* isolated Au adatom on Ag(111) under 3% biaxial compressive strain: r²SCAN+rVV10 shortest adatom–Ag bond length at the global-minimum site 2.70 angstrom, zad − z_top(clean) at the lowest-energy site 2.12 angstrom, Bader charge at the lowest-energy site -0.30 e, absolute value of the Hirshfeld-projected spin moment on the adatom, most stable site 0.00 μ_B, E_hcp − E_fcc 0.005 eV
* amorphous In-Ga-Zn-O (In:Ga:Zn = 3:2:1), O atom (bonded to 3 In and 1 Zn; 2.90 Å from the defect) at interstitial H (charge +1; as a hydroxyl; nearest metals Ga at 2.5 Å, In at 2.6 Å, In at 2.7 Å, In at 2.8 Å and In at 2.8 Å): HSE06 on r²SCAN geometries (remark: such values missed their lab check; a learned potential made the glass) oxygen-17 quadrupolar coupling C_Q 1.18 MHz